optB88-vdW//rev-vdW-DF2 gives Ru(dmbd)(CO)3 adsorbed on Ru(10-15) precovered with 1.2 dmbd per nm² (1.69 nm² cell, dmbd: 2,3-dimethylbutadiene) (remark: the same calculation in rev-vdW-DF2 missed its lab check on clean surfaces; an adsorbed state may be short-lived) an adsorption energy (negative values indicate binding) of -4.17 eV.
optB88-vdW//rev-vdW-DF2 gives Si3H8 adsorbed on Si-terminated C54-TiSi2(111) precovered with 3.9 (Cp) per nm² (surface cell area 1.82 nm²) (remark: the same calculation in rev-vdW-DF2 missed its lab check on clean surfaces; it may split as it lands; the layer has a lower arrangement that the search missed) an adsorption energy (negative values indicate binding) of -0.63 eV.
RPBE//rev-vdW-DF2 predicts that AlH3(N(CH3)3)(ads) on Mo(110) at a preadsorbed O coverage of 10.7 nm⁻² (surface cell area 1.12 nm²) (remark: the same calculation in rev-vdW-DF2 missed its lab check on clean surfaces; the layer rearranges into a higher form than its reference, and a lower one may exist; an adsorbed state may be short-lived; it may split as it lands; the layer has a lower arrangement that the search missed) has an adsorption energy (negative values indicate binding) of -1.43 eV and a weakening of adsorption relative to the clean surface (positive if weaker) of 1.17 eV.
HSE06-D3//r2SCAN+rVV10 gives Pt(MeCp)Me3 adsorbed on Ge(100)-(2×1), with one OH and one H on each dimer, and every OH on the same side of the row (undissociated, 0.78 molecules/nm²) (remark: not checked against measurements) an E_ads (negative for stable adsorption) of -0.74 eV.
RPBE-D3//r2SCAN+rVV10 predicts that OH on GaN(10-10) where each outermost Ga holds one NH2 and each outermost N holds one H (undissociated, 1.01 molecules/nm²) (remark: not checked against measurements; at best metastable, as a reacted form is lower in r2SCAN+rVV10) has an E_ads (negative for stable adsorption) of -0.94 eV.
RPBE//rev-vdW-DF2 predicts that Ni(EtCp)2 adsorbed on Al-terminated Ni2Al3(10-11) (remark: the same calculation in rev-vdW-DF2 missed its lab check) has an adsorption energy (negative values indicate binding) of -0.69 eV and a formation energy with Ni(s), CH4(g) and H2(g) as reference states of 16.32 eV.
RPBE-D3//r2SCAN+rVV10 predicts that RuCp2 adsorbed on fluorinated anatase TiO2(001), with 4.7 terminal F per nm² (coverage 0.78 per nm², intact) (remark: not checked against measurements; the real surface's reconstruction is left out) has an E_ads (negative for stable adsorption) of -0.55 eV.
r2SCAN+rVV10//rev-vdW-DF2 gives SiF3CH3(ads) on CoSi2(110) with Co/Si termination (remark: the same calculation in rev-vdW-DF2 missed its lab check) an adsorption energy (negative values indicate binding) of -0.38 eV and a formation energy relative to CH4(g), SiH4(g), HF(g) and H2(g) of -4.50 eV.